interstitial hydrogen near the interface between amorphous HfO2 and the underlying amorphous Al2O3, 1.9 Å from interface 2 in a-Al2O3, bonded to 1 O for q = +1 and to 2 Hf for q = -1 by r2SCAN meta-GGA (remark: one site in one model; a metastable level in HSE06; the H stays a proton, with its electrons on the stack's own atoms; its depth differs with its charge; the same calculation in HSE06 missed its lab check) => defect level (0/-1) above E_V of a-HfO2 1.62 eV
defect complex of an oxygen vacancy and an added hydrogen atom near the a-HfO2/a-SiO2 heterointerface, 0.3 Å from interface 1 on the amorphous HfO2 side by HSE06 hybrid DFT (remark: one site in one model; its depth differs with its charge; this method missed its lab check) => defect level (+1/-1) above E_V of a-HfO2 3.93 eV